PbGe3O8 [Cmmm] / DFT (PBEsol) / calculated band gap Eg: 0.3 eV
In2GaBBi2Sb2 [Pmm2] / DFT (PBEsol) / average volume per atom: 30 Å³ per atom